Relaxed structures from a DFT study of the reaction O-Ta(NtBu)(NEt2)2* + H2O → O-Ta(NtBu)(NEt2)(OH)* + HNEt2 (co-reactant's ligand exchange; following O-H* + Ta(NtBu)(NEt2)3 → O-Ta(NtBu)(NEt2)2* + HNEt2; the grafted Ta is bonded to one O and two OH of the surface) on hydroxylated α-Al2O3(0001), with 15.3 bridging OH per nm²

They can include metastable forms, forms that only their symmetry keeps from distorting, and reference structures, such as a clean host or a free molecule. Many lattices were held, and may come from another functional. Learned potentials proposed many of the starting structures, and made any amorphous part.

A slab (49 Al, 12 C, 49 H, 3 N, 84 O and 1 Ta atoms), relaxed in r2SCAN+rVV10 with the first 35 atoms held:
198
Lattice="12.5758 0 0 -6.2879 10.891 0 0 0 25" pbc="T T F"
Al 0.001 0 6
Al 8.085 1.556 6
Al 3.594 3.112 6
Al -0.897 4.668 6
Al 7.187 6.224 6
Al 2.696 7.78 6
Al -1.796 9.335 6
O 11.002 0.59 6.137
O 1.299 1.069 6.137
O 3.871 1.453 6.137
O 6.511 2.146 6.137
O 9.383 2.625 6.137
O -0.621 3.009 6.137
O 2.019 3.702 6.137
O 4.892 4.181 6.137
O 7.464 4.565 6.137
O -2.472 5.258 6.137
O 0.401 5.737 6.137
O 2.972 6.121 6.137
O 5.612 6.814 6.137
O -4.091 7.293 6.137
O -1.519 7.677 6.137
O 1.121 8.369 6.137
O 3.994 8.848 6.137
O 6.565 9.233 6.137
O -3.37 9.925 6.137
O -0.498 10.404 6.137
O 2.074 10.788 6.137
Al 5.39 1.038 7.002
Al 0.899 2.594 7.002
Al 8.984 4.149 7.002
Al 4.492 5.705 7.002
Al 0.001 7.261 7.002
Al -4.49 8.817 7.002
Al 3.594 10.373 7.002
Al 2.695 0.518 7.278
Al 10.78 2.076 7.278
Al 6.291 3.632 7.279
Al 1.795 5.189 7.279
Al -2.693 6.741 7.278
Al 5.389 8.298 7.279
Al 0.899 9.854 7.278
O 4.272 0.07 8.285
O 6.785 0.559 8.274
O 9.598 0.931 8.273
O -0.212 1.621 8.275
O 2.298 2.119 8.279
O 5.103 2.488 8.284
O 7.869 3.179 8.275
O 10.382 3.67 8.273
O 0.62 4.043 8.28
O 3.376 4.736 8.279
O 5.888 5.226 8.278
O 8.702 5.6 8.274
O -1.113 6.291 8.278
O 1.399 6.782 8.276
O 4.208 7.154 8.28
O 6.971 7.845 8.281
O -3.094 8.34 8.276
O -0.284 8.714 8.274
O 2.482 9.401 8.277
O 4.992 9.89 8.273
O -4.774 10.268 8.278
Al 8.088 1.555 9.145
Al 3.591 3.12 9.141
Al -1.792 9.331 9.15
Al 6.285 10.89 9.14
Al -0.9 4.667 9.161
Al 7.191 6.219 9.151
Al 2.694 7.779 9.156
Al 5.388 1.039 9.606
Al 0.899 2.604 9.608
Al 8.991 4.152 9.606
Al 4.49 5.716 9.609
Al -0.001 7.262 9.608
Al -4.494 8.808 9.605
Al 3.589 10.365 9.606
O 11.186 0.47 10.446
O 0.209 5.622 10.448
O 1.309 8.267 10.446
O 8.358 0.122 10.455
O 1.123 0.974 10.462
O 3.849 1.681 10.474
O 6.7 2.036 10.451
O 9.197 2.519 10.454
O -0.617 3.227 10.451
O 2.215 3.594 10.491
O 4.706 4.084 10.465
O 7.469 4.791 10.452
O -2.278 5.135 10.463
O 2.974 6.333 10.47
O 5.802 6.701 10.468
O 8.306 7.183 10.462
O -1.519 7.907 10.458
O 3.81 8.736 10.466
O 6.57 9.458 10.463
O -3.191 9.808 10.465
O -0.692 10.305 10.465
Al 2.687 0.5 11.352
Al 10.774 2.076 11.369
Al 6.31 3.635 11.372
Al 1.762 5.206 11.394
Al -2.675 6.726 11.382
Al 5.393 8.29 11.394
Al 0.899 9.852 11.379
Al 12.55 0.01 11.699
Al 8.064 1.573 11.71
Al 3.608 3.141 11.693
Al 7.178 6.246 11.72
Al 2.669 7.79 11.73
Al -1.824 9.357 11.723
Al -0.862 4.666 11.75
O 5.14 2.647 12.507
O 1.524 6.679 12.535
O 4.054 0.025 12.603
O 6.934 0.45 12.601
H 4.832 0.613 12.596
O 9.6 1.097 12.556
O -0.447 1.528 12.565
H 0.265 2.178 12.632
O 7.678 3.101 12.61
O -2.005 3.547 12.611
H 8.438 3.71 12.636
O 0.68 4.232 12.63
O 6.059 5.106 12.603
O 8.719 5.761 12.56
O -1.308 6.21 12.599
H -0.545 6.817 12.623
O 4.217 7.31 12.576
O 6.772 7.765 12.624
O -2.942 8.223 12.606
O -0.283 8.901 12.567
O 2.272 9.329 12.61
O 5.148 9.772 12.602
H 3.022 9.95 12.637
O -4.763 10.503 12.574
O 3.173 4.632 12.698
H 7.535 8.369 12.659
O 2.482 2.117 12.784
H 3.874 5.314 12.758
H 7.332 0.166 13.43
H 3.05 1.684 13.443
H 5.333 2.799 13.432
H -1.563 3.284 13.428
H 6.48 4.801 13.412
H -2.554 7.939 13.439
H 5.528 9.505 13.443
H 9.757 1.383 13.458
H 8.902 5.991 13.471
H 1.562 6.39 13.487
H 4.355 7.586 13.484
H -0.107 9.137 13.479
H -4.646 10.816 13.473
Ta 1.661 3.774 14.336
H 4.774 4.342 14.5
H 11.638 0.656 14.558
H 2.404 8.277 14.712
H 5.746 1.898 14.977
H 10.215 2.762 14.966
H -0.577 5.63 14.974
N 1.494 5.687 15.081
H 3.536 6.041 15.177
H 0.067 7.236 15.21
N 0.414 2.879 15.276
H 6.778 3.291 15.317
N 3.325 3.167 15.418
C 4.659 3.769 15.422
C 0.19 6.183 15.522
C 11.923 0.7 15.609
C 5.84 2.8 15.594
H 0.318 0.206 15.726
C 2.634 6.348 15.718
C 2.577 7.875 15.714
C 10.638 2.826 15.972
C -0.554 2.162 16.073
H 3.527 8.274 16.086
H 11.191 0.155 16.216
H -1.872 3.884 16.239
H 4.742 4.511 16.232
H 2.245 1.699 16.409
H 1.791 8.259 16.37
H 3.977 1.465 16.497
C 3.186 2.229 16.538
H 5.936 2.466 16.63
H 9.93 2.341 16.652
H 2.773 5.993 16.753
C -0.054 6.071 17.02
H 0.084 5.037 17.342
H -1.075 6.379 17.268
C -0.164 2.156 17.561
H 0.631 6.697 17.598
H 0.767 1.614 17.727
C 3.212 2.903 17.906
H -0.04 3.17 17.945
H 2.433 3.669 17.96
H -0.947 1.664 18.146
H 4.175 3.382 18.108
H 3.035 2.174 18.702

A slab (49 Al, 12 C, 49 H, 3 N, 84 O and 1 Ta atoms), relaxed in r2SCAN+rVV10 with the first 35 atoms held:
198
Lattice="12.5758 0 0 -6.2879 10.891 0 0 0 27.5" pbc="T T F"
Al 0.001 0 6
Al 8.085 1.556 6
Al 3.594 3.112 6
Al -0.897 4.668 6
Al 7.187 6.224 6
Al 2.696 7.78 6
Al -1.796 9.335 6
O 11.002 0.59 6.137
O 1.299 1.069 6.137
O 3.871 1.453 6.137
O 6.511 2.146 6.137
O 9.383 2.625 6.137
O -0.621 3.009 6.137
O 2.019 3.702 6.137
O 4.892 4.181 6.137
O 7.464 4.565 6.137
O -2.472 5.258 6.137
O 0.401 5.737 6.137
O 2.972 6.121 6.137
O 5.612 6.814 6.137
O -4.091 7.293 6.137
O -1.519 7.677 6.137
O 1.121 8.369 6.137
O 3.994 8.848 6.137
O 6.565 9.233 6.137
O -3.37 9.925 6.137
O -0.498 10.404 6.137
O 2.074 10.788 6.137
Al 5.39 1.038 7.002
Al 0.899 2.594 7.002
Al 8.984 4.149 7.002
Al 4.492 5.705 7.002
Al 0.001 7.261 7.002
Al -4.49 8.817 7.002
Al 3.594 10.373 7.002
Al 2.695 0.519 7.278
Al 10.78 2.075 7.279
Al 6.291 3.632 7.279
Al 1.795 5.188 7.28
Al -2.692 6.741 7.28
Al 5.39 8.298 7.279
Al 0.9 9.854 7.279
O 4.273 0.07 8.286
O 6.785 0.559 8.275
O 9.599 0.931 8.274
O -0.212 1.621 8.275
O 2.298 2.119 8.281
O 5.103 2.488 8.285
O 7.869 3.179 8.275
O 10.383 3.67 8.274
O 0.62 4.043 8.281
O 3.376 4.736 8.28
O 5.888 5.226 8.278
O 8.702 5.6 8.275
O -1.113 6.291 8.278
O 1.4 6.782 8.277
O 4.208 7.154 8.281
O 6.972 7.845 8.281
O -3.093 8.34 8.277
O -0.283 8.714 8.274
O 2.483 9.401 8.278
O 4.992 9.89 8.273
O -4.774 10.268 8.278
Al 8.088 1.555 9.145
Al 3.59 3.12 9.142
Al -1.791 9.331 9.149
Al 6.285 10.889 9.14
Al -0.9 4.667 9.162
Al 7.191 6.219 9.152
Al 2.694 7.778 9.157
Al 5.388 1.04 9.607
Al 0.899 2.604 9.609
Al 8.992 4.153 9.607
Al 4.49 5.716 9.609
Al 0 7.261 9.609
Al -4.494 8.808 9.605
Al 3.589 10.365 9.607
O 11.187 0.47 10.448
O 1.309 8.268 10.447
O 8.359 0.122 10.455
O 1.123 0.974 10.462
O 3.848 1.681 10.476
O 6.7 2.036 10.451
O 9.198 2.519 10.455
O -0.617 3.226 10.453
O 2.214 3.594 10.494
O 4.705 4.084 10.467
O 7.468 4.791 10.452
O -2.277 5.134 10.464
O 0.21 5.622 10.45
O 2.974 6.334 10.471
O 5.803 6.701 10.469
O 8.306 7.183 10.462
O -1.518 7.907 10.458
O 3.81 8.736 10.467
O 6.571 9.458 10.463
O -3.191 9.808 10.464
O -0.692 10.305 10.465
Al 2.687 0.499 11.35
Al 10.775 2.076 11.371
Al 6.31 3.635 11.372
Al 1.763 5.206 11.398
Al -2.674 6.726 11.381
Al 5.393 8.29 11.395
Al 0.9 9.852 11.379
Al 12.55 0.01 11.7
Al 8.065 1.574 11.71
Al 3.607 3.142 11.696
Al 7.179 6.246 11.721
Al 2.67 7.791 11.731
Al -1.824 9.358 11.723
Al -0.861 4.666 11.752
O 5.14 2.647 12.508
O 1.525 6.68 12.537
O 4.053 0.026 12.601
O 6.933 0.451 12.6
H 4.832 0.614 12.594
O 9.6 1.097 12.558
O -0.448 1.526 12.569
H 0.266 2.175 12.636
O 7.678 3.1 12.61
O -2.004 3.547 12.613
H 8.438 3.71 12.636
O 0.679 4.233 12.633
O 6.059 5.106 12.604
O 8.72 5.761 12.559
O -1.308 6.211 12.601
H -0.545 6.817 12.626
O 4.218 7.31 12.576
O 6.773 7.766 12.625
O -2.944 8.224 12.604
O -0.283 8.901 12.567
O 2.272 9.33 12.61
O 5.148 9.771 12.602
H 3.021 9.952 12.638
O -4.762 10.503 12.573
O 3.173 4.633 12.701
H 7.537 8.369 12.659
O 2.481 2.12 12.79
H 3.873 5.316 12.76
H 7.328 0.169 13.43
H 3.048 1.686 13.448
H 5.335 2.8 13.432
H -1.561 3.283 13.43
H 6.481 4.8 13.413
H -2.556 7.94 13.437
H 5.529 9.501 13.443
H 9.756 1.385 13.459
H 8.905 5.99 13.471
H 1.562 6.392 13.489
H 4.357 7.584 13.484
H -0.108 9.138 13.478
H -4.644 10.818 13.472
Ta 1.655 3.775 14.343
H 4.767 4.327 14.506
H 11.631 0.657 14.58
H 2.422 8.283 14.722
H 5.72 1.875 14.975
H 10.201 2.765 14.965
H -0.573 5.64 15
N 1.499 5.691 15.085
H 3.543 6.038 15.162
H 0.078 7.244 15.229
N 0.402 2.889 15.282
H 6.766 3.259 15.315
N 3.313 3.163 15.431
C 4.652 3.754 15.429
C 0.202 6.191 15.54
C 11.911 0.712 15.633
C 5.825 2.775 15.593
C 2.648 6.345 15.713
C 2.596 7.872 15.721
H 0.307 0.22 15.759
C 10.622 2.839 15.972
C -0.569 2.178 16.082
H 3.548 8.264 16.094
H 11.177 0.172 16.241
H -1.89 3.9 16.229
H 4.745 4.496 16.238
H 2.225 1.708 16.433
H 1.812 8.254 16.381
H 3.956 1.467 16.527
C 3.169 2.235 16.559
H 5.923 2.438 16.628
H 9.913 2.36 16.655
H 2.795 5.984 16.744
C -0.026 6.079 17.041
H -1.044 6.382 17.302
H 0.12 5.046 17.36
C -0.186 2.185 17.573
H 0.664 6.708 17.611
H 0.749 1.653 17.747
C 3.196 2.919 17.922
H -0.075 3.202 17.952
H 2.419 3.687 17.972
H 4.16 3.398 18.121
H -0.968 1.688 18.156
H 3.018 2.196 18.723

A slab (49 Al, 12 C, 51 H, 3 N, 85 O and 1 Ta atoms), relaxed in r2SCAN+rVV10 with the first 35 atoms held:
201
Lattice="12.5758 0 0 -6.2879 10.891 0 0 0 27.5" pbc="T T F"
Al 0.001 0 6
Al 8.085 1.556 6
Al 3.594 3.112 6
Al -0.897 4.668 6
Al 7.187 6.224 6
Al 2.696 7.78 6
Al -1.796 9.335 6
O 11.002 0.59 6.137
O 1.299 1.069 6.137
O 3.871 1.453 6.137
O 6.511 2.146 6.137
O 9.383 2.625 6.137
O -0.621 3.009 6.137
O 2.019 3.702 6.137
O 4.892 4.181 6.137
O 7.464 4.565 6.137
O -2.472 5.258 6.137
O 0.401 5.737 6.137
O 2.972 6.121 6.137
O 5.612 6.814 6.137
O -4.091 7.293 6.137
O -1.519 7.677 6.137
O 1.121 8.369 6.137
O 3.994 8.848 6.137
O 6.565 9.233 6.137
O -3.37 9.925 6.137
O -0.498 10.404 6.137
O 2.074 10.788 6.137
Al 5.39 1.038 7.002
Al 0.899 2.594 7.002
Al 8.984 4.149 7.002
Al 4.492 5.705 7.002
Al 0.001 7.261 7.002
Al -4.49 8.817 7.002
Al 3.594 10.373 7.002
Al 2.695 0.519 7.278
Al 10.78 2.075 7.279
Al 6.289 3.631 7.279
Al 1.796 5.186 7.28
Al -2.693 6.742 7.28
Al 5.39 8.299 7.278
Al 0.899 9.855 7.278
O 4.275 0.068 8.278
O 6.787 0.561 8.276
O 9.598 0.933 8.278
O -0.216 1.624 8.277
O 2.295 2.119 8.279
O 5.107 2.492 8.281
O 7.87 3.178 8.281
O 10.382 3.67 8.279
O 0.615 4.044 8.28
O 3.378 4.734 8.281
O 5.887 5.223 8.28
O 8.7 5.598 8.278
O -1.113 6.289 8.282
O 1.397 6.78 8.279
O 4.207 7.154 8.279
O 6.971 7.844 8.277
O -3.093 8.337 8.276
O -0.283 8.712 8.275
O 2.481 9.403 8.275
O 4.992 9.894 8.275
O -4.773 10.266 8.275
Al 0.003 0.001 9.145
Al 3.592 3.113 9.149
Al 7.188 6.22 9.148
Al 2.693 7.781 9.146
Al -1.794 9.335 9.147
Al 8.086 1.555 9.15
Al -0.898 4.664 9.158
Al 5.387 1.04 9.607
Al 0.899 2.595 9.61
Al 8.983 4.148 9.61
Al 4.484 5.707 9.609
Al -0.001 7.262 9.609
Al -4.491 8.815 9.604
Al 3.592 10.376 9.604
O 1.31 8.27 10.446
O 8.361 0.122 10.459
O 11.189 0.475 10.459
O 1.11 0.955 10.451
O 3.862 1.681 10.454
O 6.698 2.034 10.464
O 9.2 2.519 10.466
O -0.612 3.23 10.47
O 2.2 3.611 10.474
O 4.692 4.085 10.484
O 7.461 4.785 10.463
O -2.287 5.141 10.469
O 0.207 5.624 10.468
O 2.969 6.336 10.468
O 5.801 6.696 10.457
O 8.297 7.184 10.459
O -1.519 7.901 10.459
O 3.81 8.742 10.455
O 6.564 9.45 10.456
O -3.186 9.81 10.46
O -0.685 10.301 10.46
Al 2.691 0.511 11.389
Al 10.787 2.073 11.391
Al 6.29 3.627 11.385
Al 1.776 5.196 11.399
Al -2.696 6.736 11.381
Al 5.396 8.291 11.371
Al 0.901 9.853 11.38
Al 12.553 0.003 11.708
Al 8.073 1.575 11.718
Al 3.571 3.121 11.709
Al -0.904 4.683 11.737
Al 7.159 6.238 11.714
Al 2.687 7.807 11.707
Al -1.821 9.353 11.711
O 2.409 2.005 12.534
O 5.116 2.65 12.54
O 1.528 6.701 12.526
O 4.232 7.304 12.531
O 6.948 0.444 12.611
H 4.81 0.611 12.611
O 9.617 1.091 12.554
O -0.406 1.528 12.615
H 0.371 2.109 12.558
O 7.666 3.096 12.628
O -2.019 3.548 12.607
O 6.039 5.104 12.618
O 8.697 5.773 12.572
O -1.323 6.224 12.611
H -0.573 6.847 12.601
O 6.763 7.761 12.621
O -2.943 8.221 12.606
H 7.518 8.377 12.644
O -0.28 8.889 12.567
O 2.278 9.319 12.624
O 5.139 9.767 12.6
H 3.03 9.939 12.644
O -4.77 10.427 12.561
O -2.223 10.876 12.61
H 8.417 3.716 12.651
O 0.617 4.286 12.684
O 3.119 4.605 12.724
H 3.861 5.241 12.758
H 7.361 0.155 13.43
H -1.591 3.321 13.444
H 6.47 4.797 13.422
H 4.432 7.532 13.438
H -2.53 7.929 13.424
H 5.539 9.476 13.424
H 9.809 1.327 13.463
H 2.539 1.946 13.497
H 5.321 2.804 13.462
H 8.807 6.107 13.464
H 1.633 6.52 13.468
H -0.139 9.191 13.466
H -4.593 10.698 13.464
Ta 1.11 4.167 14.562
H 4.516 1.172 14.673
H 9.548 2.739 14.691
H -2.571 5.191 14.745
H 3.016 7.396 14.769
H 3.657 5.761 14.911
H 4.031 3.699 15.009
H -0.29 6.753 15.064
H 0.99 7.944 15.239
H 0.734 1.235 15.293
N 2.261 2.64 15.271
H 2.352 0.543 15.404
N -0.448 3.859 15.387
N 1.624 5.958 15.375
C 2.998 6.489 15.395
H 10.706 1.66 15.536
C 4.595 1.714 15.618
C 10.056 2.535 15.637
C 0.606 6.994 15.646
H 5.628 2.058 15.736
C 3.651 2.915 15.678
C 1.716 1.373 15.759
C -2.533 5.025 15.824
C -1.706 3.76 16.096
H 9.025 4.911 16.215
H -2.079 5.898 16.298
H 4.399 1.005 16.426
H 9.278 2.307 16.373
H 4.622 7.17 16.618
H 3.682 3.341 16.693
C 3.584 6.849 16.757
C 0.211 7.185 17.104
H 3.049 7.681 17.219
H -0.557 7.963 17.175
C 1.583 1.262 17.271
H 1.654 4.894 17.375
H 3.572 6.005 17.449
H -0.205 6.266 17.518
H 1.241 0.262 17.556
H 0.843 1.977 17.636
C -1.462 3.614 17.605
H 1.051 7.477 17.734
H 2.535 1.445 17.779
H -1.064 2.622 17.835
H -0.756 4.36 17.973
H 10.17 3.727 18.148
H 1.638 3.636 18.227
O 1.892 4.563 18.257

A slab (49 Al, 12 C, 51 H, 3 N, 85 O and 1 Ta atoms), relaxed in r2SCAN+rVV10 with the first 35 atoms held:
201
Lattice="12.5758 0 0 -6.2879 10.891 0 0 0 27.5" pbc="T T F"
Al 0.001 0 6
Al 8.085 1.556 6
Al 3.594 3.112 6
Al -0.897 4.668 6
Al 7.187 6.224 6
Al 2.696 7.78 6
Al -1.796 9.335 6
O 11.002 0.59 6.137
O 1.299 1.069 6.137
O 3.871 1.453 6.137
O 6.511 2.146 6.137
O 9.383 2.625 6.137
O -0.621 3.009 6.137
O 2.019 3.702 6.137
O 4.892 4.181 6.137
O 7.464 4.565 6.137
O -2.472 5.258 6.137
O 0.401 5.737 6.137
O 2.972 6.121 6.137
O 5.612 6.814 6.137
O -4.091 7.293 6.137
O -1.519 7.677 6.137
O 1.121 8.369 6.137
O 3.994 8.848 6.137
O 6.565 9.233 6.137
O -3.37 9.925 6.137
O -0.498 10.404 6.137
O 2.074 10.788 6.137
Al 5.39 1.038 7.002
Al 0.899 2.594 7.002
Al 8.984 4.149 7.002
Al 4.492 5.705 7.002
Al 0.001 7.261 7.002
Al -4.49 8.817 7.002
Al 3.594 10.373 7.002
Al 2.694 0.519 7.278
Al 10.781 2.075 7.28
Al 6.289 3.631 7.278
Al 1.796 5.186 7.282
Al -2.694 6.741 7.28
Al 5.391 8.299 7.278
Al 0.898 9.855 7.278
O 4.275 0.069 8.273
O 6.787 0.56 8.272
O 9.597 0.931 8.276
O -0.219 1.628 8.28
O 2.294 2.121 8.279
O 5.105 2.491 8.277
O 7.87 3.179 8.278
O 10.384 3.667 8.282
O 0.612 4.046 8.284
O 3.377 4.737 8.279
O 5.888 5.226 8.278
O 8.702 5.597 8.277
O -1.107 6.286 8.29
O 1.397 6.78 8.285
O 4.209 7.156 8.278
O 6.97 7.844 8.278
O -3.092 8.336 8.272
O -0.281 8.71 8.273
O 2.479 9.401 8.28
O 4.991 9.896 8.276
O -4.776 10.265 8.271
Al 0.002 0.004 9.146
Al 8.085 1.555 9.145
Al 3.591 3.116 9.149
Al 7.188 6.22 9.148
Al 2.697 7.778 9.147
Al -1.794 9.335 9.135
Al -0.898 4.661 9.169
Al 5.381 1.043 9.602
Al 0.901 2.597 9.616
Al 8.985 4.148 9.608
Al 4.486 5.708 9.609
Al 0.002 7.254 9.613
Al -4.496 8.816 9.603
Al 3.592 10.378 9.606
O 1.103 0.952 10.444
O 3.856 1.681 10.448
O -3.191 9.815 10.445
O -0.684 10.303 10.447
O 8.359 0.123 10.458
O 11.18 0.478 10.468
O 6.697 2.033 10.454
O 9.2 2.519 10.464
O -0.602 3.234 10.496
O 2.192 3.62 10.473
O 4.698 4.078 10.466
O 7.461 4.787 10.458
O -2.279 5.137 10.463
O 0.225 5.624 10.506
O 2.975 6.348 10.468
O 5.797 6.699 10.465
O 8.295 7.18 10.453
O -1.519 7.901 10.452
O 1.301 8.26 10.469
O 3.81 8.745 10.459
O 6.561 9.451 10.457
Al 2.683 0.519 11.395
Al 10.781 2.074 11.407
Al 6.287 3.629 11.376
Al 1.803 5.195 11.424
Al -2.697 6.731 11.366
Al 5.396 8.293 11.384
Al 0.894 9.858 11.374
Al 12.552 0.009 11.707
Al 8.063 1.579 11.707
Al 3.572 3.119 11.711
Al 7.16 6.239 11.717
Al 2.691 7.817 11.704
Al -1.833 9.348 11.682
Al -0.897 4.678 11.758
O 2.421 2.006 12.511
O 5.127 2.643 12.524
O 6.946 0.447 12.617
H 4.804 0.614 12.582
O 9.594 1.106 12.577
O -0.416 1.526 12.62
H 0.345 2.129 12.591
O 7.661 3.101 12.615
O -2.032 3.547 12.615
H 8.411 3.724 12.616
O 6.033 5.107 12.604
O 8.703 5.758 12.558
O -1.336 6.229 12.589
O 1.586 6.686 12.602
H -0.586 6.845 12.63
O 4.22 7.325 12.566
O 6.768 7.762 12.622
O -2.973 8.226 12.564
H 7.526 8.375 12.639
O -0.301 8.915 12.584
O 2.274 9.332 12.616
O 5.142 9.772 12.605
H 3.023 9.954 12.644
O -4.774 10.434 12.564
O -2.217 10.865 12.586
O 3.163 4.629 12.662
H 3.925 5.239 12.693
O 0.584 4.33 12.825
H 7.4 0.154 13.414
H 5.331 2.767 13.45
H 6.427 4.805 13.428
H 2.022 6.442 13.424
H -2.618 7.953 13.412
H -0.249 9.4 13.411
H 5.556 9.489 13.426
H 9.717 1.447 13.465
H 2.27 2.103 13.48
H -1.644 3.359 13.487
H 8.864 6.01 13.468
H 4.387 7.6 13.469
H -4.607 10.743 13.457
H 0.913 8.017 14.31
H 4.146 0.987 14.494
H 9.211 3.647 14.687
Ta 0.8 4.279 14.761
H -1.381 7.883 14.758
H 3.804 3.539 14.85
H -1.917 6.219 14.898
H 10.667 1.362 15.08
N 1.969 2.599 15.133
H 0.409 1.238 15.237
H 2.006 0.497 15.286
C 4.263 1.521 15.437
N -0.751 3.659 15.447
C -1.38 7.011 15.42
C 0.972 7.729 15.357
H 5.314 1.82 15.537
C 3.385 2.769 15.508
N 0.035 6.587 15.549
H 1.971 7.335 15.539
C 1.41 1.35 15.655
C 9.391 3.858 15.743
H 9.418 4.941 15.88
O 2.117 5.227 15.901
H 1.547 9.669 16.039
C 10.557 1.685 16.12
H -0.202 9.451 16.051
C 10.698 3.214 16.238
C 0.75 8.947 16.244
H 4.053 0.823 16.252
H 8.544 3.471 16.319
H 2.876 4.76 16.257
H 9.584 1.36 16.5
H 3.465 3.151 16.545
H 0.175 6.252 16.502
H -3.1 7.669 16.539
H 11.332 1.178 16.697
C -2.067 7.359 16.731
C 1.374 1.274 17.176
H -1.567 8.17 17.262
H 0.795 8.698 17.309
H -2.109 6.495 17.398
H 0.889 0.351 17.51
H 2.378 1.292 17.608
H 0.823 2.124 17.58
C -1.694 3.573 17.719
H -1.566 4.65 17.841
H -0.813 3.081 18.135
H 10.009 3.264 18.304

A slab (49 Al, 12 C, 51 H, 3 N, 85 O and 1 Ta atoms), relaxed in r2SCAN+rVV10 with the first 35 atoms held:
201
Lattice="12.5758 0 0 -6.2879 10.891 0 0 0 27.5" pbc="T T F"
Al 0.001 0 6
Al 8.085 1.556 6
Al 3.594 3.112 6
Al -0.897 4.668 6
Al 7.187 6.224 6
Al 2.696 7.78 6
Al -1.796 9.335 6
O 11.002 0.59 6.137
O 1.299 1.069 6.137
O 3.871 1.453 6.137
O 6.511 2.146 6.137
O 9.383 2.625 6.137
O -0.621 3.009 6.137
O 2.019 3.702 6.137
O 4.892 4.181 6.137
O 7.464 4.565 6.137
O -2.472 5.258 6.137
O 0.401 5.737 6.137
O 2.972 6.121 6.137
O 5.612 6.814 6.137
O -4.091 7.293 6.137
O -1.519 7.677 6.137
O 1.121 8.369 6.137
O 3.994 8.848 6.137
O 6.565 9.233 6.137
O -3.37 9.925 6.137
O -0.498 10.404 6.137
O 2.074 10.788 6.137
Al 5.39 1.038 7.002
Al 0.899 2.594 7.002
Al 8.984 4.149 7.002
Al 4.492 5.705 7.002
Al 0.001 7.261 7.002
Al -4.49 8.817 7.002
Al 3.594 10.373 7.002
Al 2.694 0.519 7.279
Al 10.78 2.075 7.279
Al 6.291 3.632 7.279
Al 1.795 5.188 7.28
Al -2.692 6.741 7.279
Al 5.389 8.298 7.279
Al 0.9 9.854 7.278
O 4.272 0.07 8.286
O 6.784 0.561 8.275
O 9.599 0.931 8.273
O -0.211 1.621 8.277
O 2.298 2.118 8.281
O 5.102 2.489 8.284
O 7.869 3.178 8.276
O 10.383 3.669 8.274
O 0.619 4.042 8.282
O 3.376 4.736 8.279
O 5.888 5.227 8.278
O 8.702 5.6 8.273
O -1.113 6.291 8.278
O 1.399 6.782 8.276
O 4.21 7.153 8.281
O 6.971 7.845 8.281
O -3.094 8.34 8.276
O -0.284 8.714 8.272
O 2.482 9.402 8.275
O 4.993 9.89 8.274
O -4.775 10.268 8.281
Al 12.571 0 9.147
Al 8.088 1.555 9.146
Al 3.591 3.121 9.14
Al 7.192 6.218 9.145
Al -1.791 9.33 9.149
Al -0.901 4.666 9.164
Al 2.693 7.78 9.156
Al 5.388 1.04 9.607
Al 0.898 2.602 9.611
Al 8.993 4.149 9.606
Al 4.49 5.718 9.611
Al 0.001 7.26 9.608
Al -4.495 8.809 9.603
Al 3.589 10.366 9.607
O 11.19 0.473 10.447
O 7.468 4.789 10.449
O 0.209 5.618 10.449
O 1.307 8.267 10.443
O 8.356 0.123 10.451
O 1.122 0.974 10.468
O 3.851 1.682 10.478
O 6.692 2.037 10.459
O 9.197 2.516 10.455
O -0.617 3.223 10.46
O 2.215 3.594 10.491
O 4.708 4.085 10.465
O -2.275 5.131 10.461
O 2.972 6.334 10.468
O 5.806 6.704 10.475
O 8.31 7.181 10.46
O -1.517 7.907 10.456
O 3.806 8.732 10.458
O 6.571 9.454 10.471
O -3.191 9.807 10.466
O -0.693 10.303 10.463
Al 2.688 0.499 11.348
Al 10.774 2.072 11.376
Al 6.309 3.635 11.385
Al 1.76 5.208 11.396
Al -2.665 6.723 11.374
Al 5.38 8.293 11.395
Al 0.9 9.851 11.377
Al 12.547 0.007 11.714
Al 8.061 1.572 11.711
Al 3.608 3.146 11.689
Al 7.194 6.233 11.705
Al 2.669 7.788 11.732
Al -1.822 9.36 11.723
Al -0.853 4.658 11.759
O 5.127 2.671 12.541
O 8.732 5.757 12.548
O 1.517 6.682 12.533
O 4.056 0.029 12.602
O 6.927 0.449 12.596
H 4.839 0.611 12.606
O 9.596 1.093 12.553
O -0.458 1.521 12.589
O 7.681 3.1 12.607
O -2.014 3.551 12.613
H 8.446 3.702 12.632
O 0.687 4.229 12.645
O 6.073 5.117 12.603
O -1.304 6.21 12.593
H -0.539 6.814 12.618
O 4.215 7.317 12.583
O 6.817 7.767 12.621
O -2.94 8.222 12.604
H 7.578 8.379 12.611
O -0.284 8.9 12.568
O 2.272 9.332 12.599
O 5.134 9.767 12.576
H 3.024 9.951 12.62
O -4.756 10.507 12.576
H 0.253 2.172 12.686
O 3.176 4.655 12.677
H 3.869 5.346 12.733
O 2.499 2.132 12.802
H 7.31 0.168 13.432
H 3.079 1.661 13.422
H -1.611 3.287 13.449
H 6.479 4.799 13.416
H -2.543 7.93 13.431
H 9.762 1.351 13.461
H 5.205 2.908 13.467
H 8.932 5.957 13.463
H 1.508 6.404 13.49
H 4.313 7.586 13.505
H -0.105 9.131 13.48
H 5.305 9.522 13.495
H -4.652 10.821 13.477
H 6.233 7.852 14.183
Ta 1.738 3.809 14.336
H 12.07 0.456 14.592
H 4.731 4.835 14.551
H 2.015 8.384 14.735
H 6.232 2.695 14.9
H -0.66 5.364 14.942
O 5.597 8.057 14.92
H 10.49 2.382 14.984
N 1.387 5.702 15.085
H -0.245 7.041 15.175
N 0.608 2.796 15.304
H 3.361 6.334 15.274
N 3.481 3.38 15.376
C 4.687 4.211 15.446
H 6.842 4.218 15.538
C 0.018 6.018 15.497
C -0.206 0.516 15.639
C 6.029 3.488 15.627
H 0.815 0.129 15.744
H 6.109 8.377 15.667
C 2.403 6.506 15.769
C 2.144 8.011 15.755
C 10.865 2.48 16.006
C -0.263 1.977 16.108
H 3.008 8.525 16.186
H 5.414 10.78 16.242
H 2.625 1.728 16.299
H 4.377 1.716 16.333
H -1.772 3.534 16.291
H 4.609 4.92 16.284
H 1.264 8.289 16.344
C 3.495 2.368 16.439
H 6.116 3.041 16.62
H 10.201 1.903 16.658
H 2.538 6.17 16.811
C -0.232 5.879 16.992
H -1.294 6.014 17.222
H 0.07 4.884 17.326
C 0.141 2.013 17.592
H 0.329 6.614 17.575
H 1.137 1.594 17.739
C 3.475 2.957 17.846
H 0.14 3.033 17.981
H 2.617 3.627 17.958
H 4.38 3.529 18.066
H -0.566 1.422 18.184
H 3.395 2.165 18.597
